Simulation summary

We ran r2SCAN+rVV10 on one triplet O2 molecule in OSG (SiCOH) with one methyl group per Si atom (modeled as Si22C22O33H66) (at the TS, bottleneck of one cell, d(center–nearest atom) = 1.83 Å in the unperturbed host, guest–host d_min = 2.51 Å for O···H) (remark: the glass is a bond-switching model; the search can miss sites where the gas takes an electron or reacts; the top is approximate, as no saddle converged) and found that its Bader charge q_mol of the molecule is -0.03 e, its fraction of the gas-phase spin moment remaining localized on the molecule is 0.99, its bond length of the molecule is 1.224 angstrom, its largest atomic displacement u_max (glass atoms only) is 1.06 angstrom and its glass-network distortion energy ΔE_dist is 0.14 eV.
We ran r2SCAN+rVV10 on one H2O molecule in borophosphosilicate glass with three B and two P to 14 Si (modelled as Si28B6P4O75) (at one cell's bottleneck, in a ring of 5 Si, 1 B, 1 P and 7 O atoms, centred 2.12 Å from the nearest atom of the undisturbed glass, closest contact H to O 1.91 Å, at the transition state) (remark: the glass is a bond-switching model; a lower path may be missing) and found that its Bader charge q_mol of the molecule is 0.02 e, its longest intramolecular bond length is 0.971 angstrom, its largest atomic displacement u_max (glass atoms only) is 0.45 angstrom and its glass-network distortion energy ΔE_dist is 0.41 eV.
We ran r2SCAN+rVV10 on one CH4 molecule in organosilicate glass (SiCOH) with two methyl groups to three Si (modelled as Si27C18O45H54) (at one cell's lowest site, centred 1.04 Å from the nearest atom of the undisturbed glass, closest contact H to H 2.46 Å, at rest) (remark: the glass is a bond-switching model) and found that its Bader charge q_mol of the molecule is 0.01 e, its longest intramolecular bond length is 1.092 angstrom, its largest atomic displacement u_max (glass atoms only) is 2.15 angstrom, its glass-network distortion energy ΔE_dist is 0.06 eV and its locked-in strain energy following removal of the guest species is 0.04 eV.
When one H2 molecule in a-MgSiO3 (most favorable site in one cell, center to nearest glass atom 2.36 Å before insertion, shortest contact after insertion 2.32 Å for H–O, no thermal motion) is calculated with r2SCAN+rVV10 (remark: a learned potential made the glass), the Bader charge q_mol of the molecule is -0.02 e, the bond length of the molecule is 0.750 angstrom, the largest atomic displacement u_max (glass atoms only) is 0.08 angstrom and the glass-network distortion energy ΔE_dist is 0.03 eV.